Crystal	Case	Method	Remark	Segregation energy from its most stable site in bulk Rh (negative if bound) [eV]
Zn diffusion along the Σ7 (321)[-111] symmetric tilt grain boundary in fcc Rh	-	PBEsol	the same calculation in r2SCAN missed its lab check	-0.22
S migration along the coincidence-lattice interface of Rh(111) with Si-terminated 3C-SiC(111)	4:3 coincidence cell, rotation angle 30°, SiC strained by 0.7% and 0.7%	RPBE	the same calculation in r2SCAN missed its lab check; an idealized interface	-0.63
interfacial diffusion of Si at the Rh(111)/TaN(0001) coincidence interface with N-terminated WC-type TaN	16:13 coincidence cell, rotation angle 13.9°, TaN strained by 1.5% and 1.5%	RPBE	the same calculation in r2SCAN missed its lab check; an idealized interface	-0.30
O diffusion along the coincidence-site-lattice interface between Rh(111) and β-Si3N4(0001)	25:3 coincidence cell, rotation angle 30°, Si3N4 strained by 2% and 2%	PBEsol	the same calculation in r2SCAN missed its lab check; an idealized interface; metastable, as the host can rebuild around the defect	-2.51
Si diffusion along the coincidence interface of Rh(111) with bcc Ta(110)	6:5 surface cells in registry, relative rotation 19.5°, tantalum strained by -0.4% and -2.4%	PBEsol	the same calculation in r2SCAN missed its lab check; an idealized interface; metastable, as the host can rebuild around the defect	-0.10
Co diffusion along the Rh(111)/Ti-terminated TiN(111) coincidence interface	16:13 coincidence cell, rotation angle 13.9°, TiN strained by -0.4% and -0.4%	RPBE	the same calculation in r2SCAN missed its lab check; an idealized interface	-0.04